compound  space group  method  result
MgV4O10  P-1, no. 2  r²SCAN+U  average linear thermal expansion coefficient at 300 K from r2SCAN+U in the full quasi-harmonic approximation 8.1 ppm/°C; proportion of the positive part of the thermal expansion coefficient α at 300 K cancelled by phonons with Grüneisen parameter γ < 0, from r2SCAN with a Hubbard U correction 1 %
Y3Sc2Ge3  P6_3/mcm, no. 193  r2SCAN  bulk modulus 80 GPa